DFT results

Within r2SCAN shifted to the HSE06 gap, PbLiKO3 [#11] is found to have a direct optical absorption onset E_onset at 1 μm⁻¹ of 2.86 eV, a calculated offset of the absorption onset above the band gap of 0.18 eV, a direct optical absorption onset E_onset at 10 μm⁻¹ of 3.68 eV, an absorption coefficient at 589 nm from direct transitions of 0.00 per μm and a η_max of an ideal 0.5 μm thick solar cell (direct transitions only) of 5.5 %.